Calculated properties

Crystal, System, Functional, Remark, log10(k_∞/cm³ molecule⁻¹ s⁻¹) at 100 °C, log10(k_∞/cm³ molecule⁻¹ s⁻¹) at 200 °C, log10(k_∞/cm³ molecule⁻¹ s⁻¹) at 300 °C, log10(k_∞/cm³ molecule⁻¹ s⁻¹) at 400 °C
gas-phase protolysis Rh(MeCp)(chd) + HCl → Rh(chd)Cl + MeCpH, "MeCpH: 1-methylcyclopentadiene, chd: 1,3-cyclohexadiene", transition-state theory with Eckart tunneling on r²SCAN-D4//ωB97X-D3(BJ), the same calculation in ωB97M-V missed its lab check on rates, -23.6, -21.5, -20.1, -19.1
gas-phase ligand-exchange reaction WOF4 + Zn(C2H5)2 → WO(C2H5)F3 + Zn(C2H5)F, -, transition-state theory with Eckart tunneling on r²SCAN-D4//ωB97X-D3(BJ) (ωB97X-V for some structures), not checked against measurements, -17.6, -17.2, -16.9, -16.6
oxidative addition (OA) of gaseous NH3 to gaseous Ir(acac)(CO) giving gaseous IrH(acac)(NH2)(CO), acac: acetylacetonate, transition-state theory with Eckart tunneling on ωB97M-V//ωB97X-D3(BJ), "this method missed its lab check on rates; in ωB97M-V at 300 °C it's limited by collisions, so only an upper bound; overstated, as the saddle lies below the reactants; may be far slower at low pressure; the pair may be trapped as a complex", -9.3, -9.2, -9.2, -9.3
gas-phase reaction Si(CH3)2(N(CH3)2)2 + cyclo[CH2SiH2CH2SiH2] → Si(CH3)2(N(CH3)2)(CH2SiH2CH2SiH2N(CH3)2), second reactant: a molecular model of a carbosilane ring of two Si; surface modeled: a low-k organosilicate, transition-state theory with Eckart tunneling on ωB97M-V//ωB97X-D3(BJ), not checked against measurements, -38.4, -33.9, -30.9, -28.8
gas-phase protolysis Ni(acac)2 + HCl → Ni(acac)Cl + Hacac, "Hacac: acetylacetone (enol), acac: acetylacetonate", transition-state theory with Eckart tunneling on PBE0-D3(BJ)//ωB97X-D3(BJ) (ωB97X-V for some structures), "the same calculation in ωB97M-V missed its lab check on rates; a ground state's spin is unsure; overstated, as the saddle lies below the reactants", -11.1, -11.5, -11.8, -12.0
the gas-phase reaction Si(CH3)3(N(CH3)2) + cyclo[CH2SiH2CH2SiH2] → Si(CH3)3(CH2SiH2CH2SiH2N(CH3)2), second reactant: a molecular model of a carbosilane ring of two Si; surface modeled: a low-k organosilicate, transition-state theory with Eckart tunneling on PW6B95-D3(BJ)//ωB97X-D3(BJ), not checked against measurements, -35.9, -31.9, -29.2, -27.3
gas-phase ligand-exchange reaction MoO2I2 + SiH(CH3)3 → MoH(O)2I + SiI(CH3)3, -, transition-state theory with Eckart tunneling on PBE0-D3(BJ)//ωB97X-D3(BJ), not checked against measurements, -25.2, -23.1, -21.7, -20.6
the gas-phase ligand exchange Ru(C2H5)Cp(CO)2 + Al(CH3)2Cl → RuCpCl(CO)2 + Al(C2H5)(CH3)2, -, transition-state theory with Eckart tunneling on PW6B95-D3(BJ)//ωB97X-D3(BJ), not checked against measurements, -31.0, -27.8, -25.7, -24.2